[CCSD(T) (PySCF, basis: cc-pV(T+d)Z)] H3CH2Si-PH2 bond activation by insertion of SiF2: well depth of the reactant complex = 13.92 kJ/mol
[HSE06] Si migration along the Si⁰–Ge–O path, with Ge substituting for Si³⁺, at the Si(001)/SiO2 interface (model A, entry 1, Si–Si distance 2.39 Å, Si–O–Si angle 118°): form. energy w.r.t. the atom in c-Si = 3.58 eV, energy after the jump minus energy before = -0.330 eV, migration barrier = 1.22 eV
[PET-MAD (a learned potential)] Cu Σ11(113) GB with a vacancy at the compressed site (2× supercell): GB segregation energy E_seg per defect = -0.00536 eV, E_GB = 1.24 J/m2, grain boundary expansion = 0.535 angstrom
[r²SCAN] interstitial C in the amorphous film of an a-Ti0.50Si0.50/Si contact (site 3, 1 Ti and 3 Si neighbors, sample 1): dopant-induced volume change = 4.02 Å³, residual energy after dopant removal = 0.00068 eV, magnitude of the residual volume change after removing the dopant = 0.018 Å³
[r2SCAN (our DFT code, unrelaxed)] sample 15 of Si0.5Ge0.5 contacted by amorphous Ti0.50(Si,Ge)0.50 with the Si atom at site 1 of plane 1 (adjacent to 3 Ge and 1 Si) replaced by Sb: energy change on segregation from the bulk = -1.20 eV, n-SBH change = -0.520 eV
[RPA (VASP, free layers: 2, k points: 12, layers: 4)] O* on strained Fe(110) (ε = +3%): ΔE_ads(O, θ = 1/4 ML) = -3.26 eV
[kinetic Monte Carlo on r2SCAN (VASP)] O_ads on Ir(111) covered with one monolayer of Rh and then dosed with 300 L of O2 at 210 K: oxygen coverage = 0.49 ML
[the mean of r2SCAN and BEEF-vdW] atomic oxygen on the Ni–Ni–Cu(111) surface: ΔE_ads(O, θ = 1/4 ML) = -2.47 eV, energy to exchange the top two layers with adsorbed oxygen = 0.00 eV/atom
[HSE06] Sb hop in model C, entry 18 (thick Si(001)/SiO2 interface, path Si(0)-Si(+2)-O, r(Si-Si) = 2.33 Å, θ(Si-O-Si) = 140°) (remark: the structure didn't stay intact): form. energy w.r.t. the atom in c-Si = 2.46 eV
[r²SCAN] W Σ3(112) GB with interstitial H (site 3) and substitutional Si (small-volume site): GB segregation energy E_seg per defect = -0.14 eV, E_GB = 0.47 J/m2, grain boundary expansion = 1.29 angstrom
[RPA (VASP)] O* on the Cu(111)-supported Co monolayer with +3% applied strain: ΔE_ads(O, θ = 1/4 ML) = -2.46 eV
[HSE06] Ge hopping along O-Si⁴⁺-O at a Si(110)/SiO2 interface, model D (around 25: Si-O-Si 141° and 127°): energy after the jump minus energy before = 1.21 eV
[HSE06 + spin-orbit coupling] sample 7 of Si0.5Ge0.5 contacted by amorphous Ti0.50(Si,Ge)0.50 with the Si atom at site 1 of plane 4 (adjacent to 3 Ge and 1 Si) replaced by P: energy change on segregation from the bulk = -0.58 eV, n-SBH change = -1.21 eV
[the mean of r2SCAN and BEEF-vdW] oxygen on Ru(0001) at +2% strain, after 30 L of O2 at 200 K: adsorption energy of the last-adsorbed oxygen atoms = -1.63 eV, mean ΔE_ads per adsorbed O atom = -2.38 eV
[HSE06 + spin-orbit coupling] a-Hf0.50Si0.50/Si (contact sample 2, dopant: Sn_Si, plane 4, site 1, NN: 4 Si): energy change on segregation from the bulk = 0.1 eV, n-SBH change = 0.072 eV
[r2SCAN (our DFT code, cutoff ev: 700, free layers: 2, k points: 12, layers: 4)] O* on the Mo(110)-supported Re monolayer with +1% applied strain: E_ads(O) from 1/2 to 1 ML = -2.98 eV
[HSE06] elementary diffusion step of P along Si(IV)–O–Si(IV) unit no. 24 (bridging angle 131°) in the amorphous SiO2 network (model F, charge state +1): ΔE_f referenced to the atom in the Si crystal and the host at the same charge q = -0.36 eV
[a tunnelling model on HSE06 + spin-orbit coupling] Ge-site In impurity in the amorphous overlayer of the Ti0.50(Si,Ge)0.50/Si0.5Ge0.5 contact (wide sample #3, site #17, neighbors Ti ×5, Ge ×1, Si ×3): log10(contact resistivity in ohm-cm²) = -8.82
[r2SCAN (our DFT code, on a learned potential's structure, grain ang: 15, mesh ang: 48, relaxed ang: 10)] 2× Cu Σ5(210) grain-boundary supercell with C inserted interstitially at site 1: GB segregation energy E_seg per defect = -0.9 eV, E_GB = 0.53 J/m2
[MP2 (Psi4)] H3Si-PH2 bond activation by insertion of SiHF: energy change of the reaction = -195.95 kJ/mol
[r²SCAN] Ru (10-12) grain boundary with C at interstitial site 3: GB segregation energy E_seg per defect = -0.16 eV, grain boundary expansion = 0.526 angstrom
[PET-MAD (a learned potential)] Ru (10-13) GB with C segregated to interstitial site 1 and O to interstitial site 2: GB segregation energy E_seg per defect = -0.7 eV, grain boundary expansion = 0.659 angstrom
[r2SCAN (our DFT code, on a learned potential's structure, cutoff ev: 500, mesh ang: 28, transmission mesh ang: 130)] Ru (11-22) GB with S segregated to interstitial site 1 and O to interstitial site 3: specific grain boundary resistance = 0.832 fΩ m²
[r2SCAN (our DFT code, on a learned potential's structure, mesh ang: 32)] Σ3(111) GB in Mo with interstitial C at site 2 in a 2× supercell: GB segregation energy E_seg per defect = -2.26 eV, E_GB = 1.03 J/m2